Calculated properties

Compound & System & Functional & Remark & Solute binding energy at the most stable site relative to a substitutional site in bulk Mo, negative if bound [eV] \\
\hline
Ru solute atom in the [001]-tilt Σ5 (210) symmetric grain boundary of bcc Mo & 0.89 nm² per solute atom & PBEsol & the same calculation in r2SCAN missed its lab check & -0.92 \\